Computed values

silver tantalum sulfide AgTaS₃ in Cmcm, #63, (1 1 0) surface, film thickness 9.7 Å | DFT (PBEsol) | surface energy γ: 0.9 J m-2